First-principles data

We ran ωB97X-D3(BJ) on gaseous 1,3,5-C6H3F3⁻ (doublet, anion of: 1,3,5-trifluorobenzene) (remark: the ion is at best metastable) and found that its zero-point energy E<sub>ZP</sub> is 1.958 eV.

We ran ωB97X-D3(BJ) on gaseous IrCp(C2H4) (name: (cyclopentadienyl)(ethylene)iridium) and found that its zero-point energy E<sub>ZP</sub> is 3.764 eV.

We ran ωB97X-D3(BJ) on gaseous Ir(allyl)⁻ (doublet, anion of: (allyl)iridium) and found that its zero-point energy E<sub>ZP</sub> is 1.890 eV.

When gaseous BI⁺ (doublet, cation of: boron monoiodide) is calculated with ωB97X-D3(BJ), the zero-point energy E<sub>ZP</sub> is 0.050 eV and the ω<sub>harm</sub> is 810 cm⁻¹.

When gaseous BH(OMe)2 (name: dimethoxyborane) is calculated with ωB97X-D3(BJ), the zero-point energy E<sub>ZP</sub> is 2.707 eV.

We ran ωB97X-D3(BJ) on gaseous MgH(OH) (name: hydrido(hydroxo)magnesium) and found that its zero-point energy E<sub>ZP</sub> is 0.470 eV, its lowest harmonic vibrational frequency is 180 cm⁻¹ and its maximum harmonic wavenumber ν̃_max is 4084 cm⁻¹.

When gaseous Ti(NEtMe)⁻ (triplet, anion of: (ethylmethylamido)titanium) is calculated with ωB97X-D3(BJ), the zero-point energy E<sub>ZP</sub> is 2.959 eV.

We ran ωB97X-D3(BJ) on gaseous Ga(NEt2)3 (name: tris(diethylamido)gallium) and found that its zero-point energy E<sub>ZP</sub> is 11.419 eV.

When gaseous AsH(OH)⁻ (singlet, anion of: hydrido(hydroxo)arsenic) is calculated with ωB97X-D3(BJ), the zero-point energy E<sub>ZP</sub> is 0.536 eV.

When gaseous GaCl2(AsH3)⁺ (singlet, cation of: (arsine)dichlorogallium) is calculated with ωB97X-D3(BJ), the zero-point energy E<sub>ZP</sub> is 0.769 eV and the maximum harmonic wavenumber ν̃_max is 2405 cm⁻¹.

We ran ωB97X-D3(BJ) on gaseous SbF2Br (name: bromodifluoroantimony) and found that its zero-point energy E<sub>ZP</sub> is 0.130 eV.

We ran ωB97X-D3(BJ) on gaseous PdOCl⁺ (triplet, cation of: chlorooxopalladium) and found that its zero-point energy E<sub>ZP</sub> is 0.064 eV.

When gaseous Se(NEtMe)(OH)⁻ (doublet, anion of: (ethylmethylamido)(hydroxo)selenium) is calculated with ωB97X-D3(BJ), the zero-point energy E<sub>ZP</sub> is 3.314 eV.

When gaseous In(allyl)Me2 (name: (allyl)dimethylindium) is calculated with ωB97X-D3(BJ), the zero-point energy E<sub>ZP</sub> is 3.831 eV.

We ran ωB97X-D3(BJ) on gaseous BEt2Cl⁺ (doublet, cation of: chlorodiethylborane) and found that its zero-point energy E<sub>ZP</sub> is 3.636 eV.

We ran ωB97X-D3(BJ) on gaseous FeCp(NH2) (name: amido(cyclopentadienyl)iron) and found that its zero-point energy E<sub>ZP</sub> is 2.929 eV.

When gaseous MoBr(CO) (name: bromo(carbonyl)molybdenum) is calculated with ωB97X-D3(BJ), the zero-point energy E<sub>ZP</sub> is 0.223 eV, the lowest harmonic vibrational frequency is 53 cm⁻¹ and the maximum harmonic wavenumber ν̃_max is 2141 cm⁻¹.

We ran ωB97X-D3(BJ) on gaseous CoClBr2 (name: dibromochlorocobalt) and found that its zero-point energy E<sub>ZP</sub> is 0.084 eV.

When gaseous Co(SiCl3)(CO)⁺ (doublet, rearranged, cation of: carbonyl(trichlorosilyl)cobalt) is calculated with ωB97X-D3(BJ), the zero-point energy E<sub>ZP</sub> is 0.410 eV, the lowest harmonic vibrational frequency is 52 cm⁻¹ and the maximum harmonic wavenumber ν̃_max is 2276 cm⁻¹.

When gaseous MoCp(NH2) (name: amido(cyclopentadienyl)molybdenum) is calculated with ωB97X-D3(BJ), the zero-point energy E<sub>ZP</sub> is 2.942 eV.

We ran ωB97X-D3(BJ) on gaseous VS⁻ (triplet, anion of: vanadium monosulfide) (remark: a ground state's spin is unsure) and found that its zero-point energy E<sub>ZP</sub> is 0.031 eV and its ω<sub>harm</sub> is 500 cm⁻¹.

When gaseous SbHF2⁻ (doublet, anion of: difluorohydridoantimony) is calculated with ωB97X-D3(BJ), the zero-point energy E<sub>ZP</sub> is 0.237 eV.

We ran ωB97X-D3(BJ) on gaseous Mg(allyl)2⁻ (doublet, rearranged, anion of: bis(allyl)magnesium) and found that its zero-point energy E<sub>ZP</sub> is 3.706 eV.

When gaseous Ga(AsH3)⁻ (triplet, anion of: (arsine)gallium) is calculated with ωB97X-D3(BJ), the zero-point energy E<sub>ZP</sub> is 0.594 eV, the lowest harmonic vibrational frequency is 129 cm⁻¹ and the maximum harmonic wavenumber ν̃_max is 2101 cm⁻¹.